{"formula": "reaction of adsorbed MoO2I2 with adsorbed Si to give adsorbed MoO2I and adsorbed SiI on Mo(321) pre-covered with 5.4 Si atoms per nm²", "case": "1.11 nm² surface supercell", "xc": "rev-vdW-DF2", "length of the breaking Mo-I bond in the transition state [angstrom]": 3.41, "transition-state I–Si distance for the bond being formed [angstrom]": 2.66, "ν‡ (magnitude of the imaginary frequency, fixed slab) [cm⁻¹]": 40, "net atomic Bader charges summed over the adsorbate in the transition state [e]": -1.91, "ZPVE correction to the forward barrier height [eV]": -0.01}